crystal & symmetry & system & experiment & theory & formation energy [eV/atom] \\
\hline
NbSiAs & P4/nmm, #129 & - & - & r2SCAN & -0.64 \\
NaLi2Cu3Te3 & Imm2 & - & - & HSE06 & -0.65 \\
Hg3AsSe4Br & P63mc, #186 & - & - & r²SCAN+rVV10 & -0.30 \\
Li7Ba2Pd & R3m, #160 & non-spin-polarized & - & r2SCAN & -0.09 \\
LaAsSe & Pnma & - & - & r²SCAN+rVV10 & -1.80 \\
Li19Cu6Cl17 & Cmmm, #65 & - & - & optB86b-vdW & -1.61 \\
Mg2IrSn2 & I41/amd, #141 & - & - & r2SCAN & -0.38 \\
ZnWN2 & P63/mmc & - & - & HSE06 & -0.31 \\
CsAgO2 & Cmcm, #63 & - & - & r2SCAN & -0.77 \\
LaSe2 & P21/c, #14 & - & - & r2SCAN & -2.02 \\
TlBiMo2O8 & Pccm & - & - & r2SCAN & -1.86 \\
HgSbO3 & P-31m, #162 & - & - & r2SCAN & -1.18 \\
CaTe & P63/mmc, #194 & non-spin-polarized & CaTe (B1, Fm-3m): formation enthalpy = -263.6 kJ/mol (298.15 K) & r²SCAN+rVV10 & -1.75 \\
HfGeTe3Se & P21/m, #11 & - & - & r2SCAN & -0.63 \\
MgP2O6 & P43212, #96 & - & - & r²SCAN+rVV10 & -2.53 \\
Li5Cd & P-62m, #189 & - & - & r2SCAN & -0.12 \\
Zn2SiSe4 & I-4, #82 & - & - & r²SCAN+rVV10 & -0.68 \\
LaB5O9 & P21/c, #14 & - & - & r2SCAN & -2.86 \\
NaCl3 & Pnma, #62 & - & - & r²SCAN+rVV10 & -1.14 \\
NiPdSi2 & Pmc21 & - & - & r2SCAN & -0.48 \\
Nb7B4C4 & Immm, #71 & - & - & r²SCAN+rVV10 & -0.78 \\
RaHgO2 & R-3m & - & - & r²SCAN+rVV10 & -1.70 \\
NbSbS2 & R-3m, #166 & - & - & LDA & -0.81 \\
SrGaAlO4 & P1 & - & - & r2SCAN & -2.88 \\
KBeBO3 & C2/m, #12 & - & - & r²SCAN+rVV10 & -2.63 \\
Sr3Nb6Si4O26 & Cm & - & - & r2SCAN & -3.04 \\
Bi2Br3Cl3 & P-3, #147 & - & - & r²SCAN+rVV10 & -0.99 \\
IrSiS & P21/c, #14 & - & - & r2SCAN & -0.72 \\
LiAgGa2 & Fm-3m, #225 & - & - & r2SCAN & -0.13 \\
LuScN2 & P4/mmm, #123 & - & - & HSE06 & -1.92 \\
double perovskite Cs2BiCuBr6 & - & - & - & r2SCAN & -1.26 \\
CsSbCl6 & R-3, #148 & - & - & r²SCAN+rVV10 & -1.38 \\